Calculated properties

| Formula | Symmetry | System | experiment | Theory | Remark | Result |
|---|---|---|---|---|---|---|
| YAsSe2Te2 | P-6m2, no. 187 | in the YTaSe2Te2 lattice | - | PBE+D3(BJ) | - | mean nearest-neighbour (NN) spacing 2.862 Å; ⟨d_NN⟩ (As site, 6-fold coordination) 2.916 Å |
| MgCdZn2O4 | Amm2, no. 38 | -0.75% [010] uniaxial strain | - | PBE | doubtful | ε_∞ (isotropic average) 5.026; directionally averaged long-wavelength refractive index 2.242 |
| ordered FeS0.25Te0.75 | I4mm, no. 107 | 12 GPa | - | PBE+D3(BJ) | - | V/N 16.7 A^3/atom |
| Pd2Si | Fm-3m, no. 225 | - | - | PBE | - | electronic density of states near the Fermi level (within about 0.2 eV) 0.596 states/eV per atom; average band velocity magnitude at E_F 5.446 10⁵ m/s |
| In2NSb | P-4m2, no. 115 | - | - | PBEsol | doubtful | electronic density of states near the Fermi level (within about 0.2 eV) 0.425 states/eV per atom; average band velocity magnitude at E_F 5.468 10⁵ m/s |
| BC8 Si | - | - | bulk modulus = 117 GPa (Si-III (bc8), pressure derivative fixed at 5, compression) | PET-OMat-S (machine-learned potential) | - | bulk modulus B_0 82 GPa |
| LaSc2S4I | P4/mmm, no. 123 | - | - | r²SCAN | - | C13 31.91 GPa; C33 75.06 GPa; C44 6.95 GPa; Poisson's ratio (Voigt–Reuss–Hill average) 0.365; speed of sound (longitudinal, polycrystalline) 4.800 km s⁻¹; speed of sound (shear waves, polycrystal) 2.212 km s⁻¹ |
| AuInI4 | P-3m1, no. 164 | - | - | LDA (VWN) | - | electronic density of states near the Fermi level (within about 0.4 eV) 0.806 states/eV per atom |
| CdGe4S5 | I4/mmm | - | - | vdW-DF-C09 | - | formation energy from the elements -0.60 eV/atom |
| MnNi3Al2 | P4/mmm | - | - | LAK | - | total magnetic moment per atom 0.87 μB/atom |
| GaSn | P63/mmc | - | - | PET-MAD-S 1.6 (machine-learned potential) | - | frequency of the lowest Γ-point optical mode (negative values denote imaginary frequencies) 81.50 cm⁻¹ |
| Si2GeO6 | C2, no. 5 | - | - | GLLB-SC | - | theoretical E_g (direct) 8.004 eV |
| NiCu5 | C2/m, no. 12 | - | - | LDA | - | theoretical bandgap energy 0.00 eV |
| SnGe3Se2Te2 | Pm | - | - | LDA | doubtful: the gap is so narrow that the bands may be inverted | electron effective mass m* 0.20 mₑ |
| C40 TaSi2 | P6422 | +3% uniaxial strain along [1-100] | - | r²SCAN | - | electronic density of states near the Fermi level (within about 0.2 eV) 0.319 states/eV per atom; strain energy E_s 13.48 meV/atom; uniaxial normal stress (compression negative) 9.594 GPa |
| β-Fe2PO5 | - | uniaxial [001] strain of +1.6%, laterally clamped | - | r²SCAN | - | total magnetic moment per atom 0.00 μB/atom |
| Sn2GeC2 | R3m, no. 160 | - | - | PBE | - | electronic density of states near the Fermi level (within about 0.2 eV) 0.256 states/eV per atom |
| Fe2VF9 | P-3m1 | - | - | PBE+U | - | total magnetic moment per atom 0.00 μB/atom |
| ZrPtNi2Si4 | Pm | - | - | PBEsol | - | V/N 14.0 A^3/atom |
| Sb2Te3 | - | nanosheet, isotropic in-plane strain of +1% | - | PBE | - | valence band maximum below the vacuum level 5.08 eV |
| RuNiSi2 | P4/mmm, no. 123 | 1.5 GPa | - | PW91 | - | electronic density of states near the Fermi level (within about 0.2 eV) 0.335 states/eV per atom; average band velocity magnitude at E_F 4.831 10⁵ m/s |
| wurtzite MgTe | - | +1% biaxial strain in (0001), no Poisson relaxation | unstrained MgTe (β, wurtzite, P63mc): band gap = 3.49 eV (direct) | PBE | - | theoretical bandgap energy 2.25 eV |
| Ge3Si2C | Imm2, no. 44 | 15 GPa | - | GFN1-xTB (tight binding) | - | V/N 16.9 A^3/atom |
| InB3N2P2 | Pmm2 | - | - | MACE-MPA-0+D3(BJ) (machine-learned potential) | doubtful: it relaxed to a cell whose proportions differ from the given one's by over 8% | formation energy from the elements 0.17 eV/atom |